Computed values

Calculations on ReO3Me adsorbed on hydroxylated α-Al2O3(0001), with 15.3 bridging OH per nm² (associative (non-dissociative) adsorption at 0.73 nm⁻²) with HSE06-D3//r2SCAN+rVV10 (remark: not checked against measurements) yield an adsorption energy, defined as E(adsorbate/surface) − E(surface) − E(free adsorbate) of -1.07 eV.
With r2SCAN+rVV10, we obtain for ZrCp(NMe2)3 adsorbed on bare Si(100), with buckled dimers (p(2×2)) (associative (non-dissociative) adsorption at 0.85 nm⁻²) (remark: this method missed its lab check; partly dissociated, with a bond stretched by over 18%) an adsorption energy, defined as E(adsorbate/surface) − E(surface) − E(free adsorbate) of -3.61 eV.
Calculations on Zr(NMe2)4 adsorbed on dried amorphous SiO2, with strained, exposed Si and 1.4 free OH per nm² (associative (non-dissociative) adsorption at 0.69 nm⁻²) with ωB97M-V//r2SCAN+rVV10 (remark: the same calculation in r2SCAN+rVV10 missed its lab check; one small patch, and a learned potential made the glass; the surface is metastable, as it has a lower form) yield an adsorption energy, defined as E(adsorbate/surface) − E(surface) − E(free adsorbate) of -4.05 eV.
Calculations on trisilylamine adsorbed on amorphous HfO2 with 6.7 OH per nm² (associative (non-dissociative) adsorption at 0.84 nm⁻²) with HSE06-D3//r2SCAN+rVV10 (remark: not checked against measurements; one small patch, and a learned potential made the glass) yield an adsorption energy, defined as E(adsorbate/surface) − E(surface) − E(free adsorbate) of -1.11 eV.